DFT results

* RuCo₂Ag in P3m1, pressure: 3 GPa: PBEsol electronic DOS in a window of about ±0.2 eV centered on the Fermi energy 0.899 states/eV per atom, mean magnitude of the group velocity on the Fermi surface 3.272 10⁵ m/s, spin polarization near the Fermi level -4.45 %, maximum spin magnetic moment on a single atom 1.713 μB
* Hf₂Ti₂CN₃ in P4mm: optB88-vdW formation energy from the elements -1.90 eV atom⁻¹
* CaMg2Sb2O8 in P-3: r2SCAN crystal density 3.651 g/cc, average nearest-neighbour interatomic distance 1.909 Å, cell parameter a 5.593 Å, c lattice constant 7.727 Å, average Sb-site bond length (4 nearest neighbors) 1.875 Å
* GaAl₃BAs₅ in R3m, (0001)-plane biaxial strain: -2.25%: PBEsol lowest zone-centre optic mode frequency (negative when imaginary) 46.25 cm-1